Calculated properties

| Crystal | Symmetry | Method | Result |
|---|---|---|---|
| LiLa2Fe2Po2O12 | P3 | r2SCAN+U | net magnetic moment 0.47 μB/atom |
| V$_{4}$Mo intermetallic | R$\bar{3}$m | r²SCAN | resistivity times mean free path along worst axis 9.46 ×10⁻¹⁶ Ω m² |